Calculated properties

At the DFT (r2SCAN) level, S 2p core electrons in kesterite ZnCu2GeS4 (space group I-4, tetragonal) (reference: 2H-TaS2, in space group 194) shows a binding energy from the valence band top of 162.32 eV, a binding energy shift of 1.51 eV, an initial state part of the shift of 1.01 eV and a screening part of the shift of 0.50 eV.

According to hybrid DFT (HSE06), Mg2SiO4 (space group Cmc21, orthorhombic) has an electronic permittivity of 3.05, a refractive index of 1.75, a birefringence of 0.037, a reflectance below the gap of 0.074 and an electronic polarisability of 5.88 Å³ per formula unit. In the lab, Mg2SiO4 (forsterite) shows a refractive index of 1.67 (at 589 nm, single value for birefringent crystal). In the lab, Mg2SiO4 (forsterite, Pnma) shows a size of the birefringence of 0.035 (at 589 nm, gamma minus alpha).